DFT results

At the one-shot HSE06 on r2SCAN+rVV10 orbitals and geometries level, a Pca2_1 ZrO2 (011) slab in vacuum (8 cation layers) (c-axis polarization, per 38 Å² cell: 2 extra OH⁻ on the positive side, 2 extra H⁺ on the negative side) (remark: not checked against measurements; the bare film is only metastable; it may have no barrier to the lower form; sensitive to the arrangement of H; only metastable) shows a change in ionisation energy from the bare film (from the bulk band edge, mean of both faces) of -0.61 eV.
At the r2SCAN meta-GGA level, O diffusion along the (20-21)[1-210] symmetric tilt grain boundary in hcp Ru (remark: this method missed its lab check) shows a migration barrier of the interstitial O (along [1-210]) of 1.04 eV and a migration barrier of the interstitial O (along [10-1-4]) of 2.20 eV.
At the DD-PBE0 on HSE06 geometries level, Ca on Y's site next to Zr on Y's site in cubic Y2O3 (space group Ia-3) (charge +1, spin 1/2, on the Y site with 6 O at a mean 2.28 Å and the Y site with 6 O at a mean 2.28 Å, about C1 symmetry, nucleus: Ca with 6 O at 2.34 to 2.50 Å, part of the defect, 2.5 Å from the atom with the most spin) (remark: the isotropic part lacks core polarization) shows an isotropic ⁴³Ca hyperfine coupling a of 0.62 MHz and an axial ⁴³Ca hyperfine coupling b (A∥ = a + 2b) of -0.54 MHz.
According to r2SCAN ΔSCF on r2SCAN+rVV10 geometries, an O atom (bonded to Ru; one of 3 alike) of intact adsorbed RuO4 on ZnO(10-10) (wurtzite), fluorinated, 11.9 F per square nanometre (adsorbed at a surface density of 0.75 × 10¹⁴ per cm²) (remark: not checked against measurements; the surface is metastable, as it has a lower form; less sure, as electrons probably drifted into a level that the hole pulls down) has a core-level O 1s binding-energy shift (relative to O bonded to Ru in gaseous RuO4) of -1.21 eV and a final-state (screening) part of the O 1s shift (relative to O bonded to Ru in gaseous RuO4) of -2.44 eV.
According to PBE0-D3(BJ)/SMD//B3LYP-D4, the aqueous cleavage of the Si-O bond of Si(OH)2F-OH by two HF (3 extra explicit H2O, [preassociated etchant] = 1 M, associative mechanism) (remark: this method missed its lab check) has a Gibbs energy barrier at 25 °C (largest rise from the reactants or any minimum reached first) of 46.5 kJ/mol and a log10 of the Eyring rate per bond in s⁻¹ (25 °C, 1 mol/L of preassociated etchant) of 4.6.
According to RPBE//rev-vdW-DF2, Co/Si-terminated CoSi2(110) with adsorbed SiClI3 (remark: the same calculation in rev-vdW-DF2 missed its lab check) has an adsorption energy (negative if bound) of 0.17 eV and a formation energy (against HCl(g), SiH4(g), HI(g) and H2(g)) of -2.23 eV.
At the ωB97M-V//ωB97X-D3(BJ) level, the pre-reactive complex for gas-phase ligand exchange between SiHCl2CH3 and Al(CH3)3 to form SiCl2(CH3)2 and AlH(CH3)2 (multiplicity: singlet) (remark: not checked against measurements) shows an enthalpy at 298 K relative to the separated reactants of -27.3 kJ/mol.
At the r2SCAN meta-GGA level, zirconium disilicide (ZrSi2) (space group Cmcm) (C49 structure with c < a < b, stretched along [100], all other stresses fully relaxed) shows a strain energy (at 1% tensile strain) of 1.0 meV/atom, a strain energy (at 2.5% tensile strain) of 6.4 meV/atom, a strain energy (at 5% tensile strain) of 24.5 meV/atom and a strain energy (at 7.5% tensile strain) of 53.0 meV/atom.
At the r2SCAN meta-GGA level, H interstitial in amorphous Sn-Zn-O (Sn:Zn = 1:1) (charge +1, hydroxyl O bonded to Sn at 2.05 and 2.15 Å, next O at 2.03 Å from H) (remark: a learned potential made the glass; this method's wavenumbers just missed their lab check) shows a harmonic O-H stretch wavenumber of 3524 cm-1, a O-H bond length of 0.977 Å and a Bader charge of H of 0.61 e.
At the PBEsol ΔSCF on r2SCAN+rVV10 geometries level, an N atom (in C8H24N4O3Ta; bonded to 2 C and Ta; accepting an H bond from O; N-C 1.46 Å, N-Ta 1.99 Å) of the adsorbed product of the step O-Ta(NMe2)4* + O3 → O-Ta(NMe2)3(NMeCH2-OOOH)* (earlier: Ta(NMe2)5 binds at O-H and loses NMe2 as HNMe2) on SiO2(101) (α-cristobalite, single SiOH: 4.9 nm⁻²) (adsorbed at a surface density of 0.61 × 10¹⁴ per cm²) (remark: its lab check passed, but had no case like this; the product may have lower forms) shows a core-level N 1s binding energy (from the vacuum level of the adsorbate-free surface, calibrated to one measured line) of 404.24 eV.
According to r2SCAN+rVV10, Tm-doped m-Hf0.5Zr0.5O2 (P21/c), 12.5 cat% Tm, with 3.12% compensating O vacancies (relaxed lattice parameters and positions (zero stress), one Hf14Zr14Tm4O62 SQS, no configurational averaging) has a mean Born effective charge of Tm of 3.88 e, a mean Born effective charge of Hf of 5.11 e, a mean Born effective charge of Zr of 5.18 e and a mean Born effective charge of O of -2.57 e.
According to HSE06 on r2SCAN geometries, an O atom (bonded to 2 Ga and 1 Zn; 2.96 Å from the defect) at an O vacancy holding two H (charge +2; as one H on metal and a hydroxyl; the missing O was bonded to 2 Ga and 2 Zn; nearest metals Ga at 1.9 Å, Zn at 1.9 Å, Ga at 2.4 Å, Zn at 2.5 Å and Zn at 3.3 Å) in amorphous GaZnO_x (Ga/Zn = 2/1) (remark: such values missed their lab check; a learned potential made the glass) has a quadrupole coupling C_Q of ¹⁷O of -5.44 MHz.
At the PBEsol on r2SCAN geometries level, the recoil ejection of GeF from the surface of surface formed when 9.4 F atoms per nm² are added to clean Ge(100) with p(2×2) dimer buckling (GeF kicked collectively along the outward normal, 2 Ge–Ge + 2 Ge–F bonds to the surface, Ge depth 1.73 Å below the top atom, cell area 1.28 nm², 0 K) (remark: the same calculation in r2SCAN missed its lab check on differences between elements' cohesive energies; may be of another electronic state than r2SCAN's) shows a frozen-atom removal energy (to take neutral GeF far away with every atom frozen) of 5.09 eV.
At the LC-ωPBE-D3(BJ)/SMD//B3LYP-D4 level, aqueous-phase scission of the gallium–arsenic bond in Ga(OH)2(H2O)-AsH2 (a molecular model for GaAs) by HF (pathway with the entering group first bound to the metal, at 1 M etchant with 2 more explicit waters) (remark: this method missed its lab check; the change with temperature is unreliable; the metal has fewer neighbors than in many solids, so may react far more easily than its film; the metal may hold too few waters; ωB97M-V's barriers on metals are below measured ones) shows a log10 of the Eyring rate per bond in s⁻¹ (80 °C, 1 mol/L of etchant) of 3.6.
At the HSE06 on r2SCAN geometries level, an O atom (bonded to 1 In and 2 Ga; 3.10 Å from the defect) at an O vacancy (charge 0; the missing O was bonded to 1 In and 2 Ga; nearest metals In at 1.7 Å, Ga at 1.8 Å, Ga at 2.8 Å, Ga at 3.1 Å and In at 3.3 Å) in amorphous In-Ga oxide (In:Ga = 1:2) (remark: such values missed their lab check; a learned potential made the glass; includes a lasting rearrangement of the glass) shows a quadrupole coupling C_Q of ¹⁷O of 4.39 MHz.
At the r2SCAN meta-GGA level, Se incorporated on the As sublattice (Se_As) in gallium(III) arsenide (GaAs) (q = +1) shows a Bader charge of Ga (mean over 4 atoms 2.6 Å from the defect's centre) of 0.71 e and a Bader charge of As (mean over 11 atoms 4.0 Å from the defect's centre) of -0.66 e.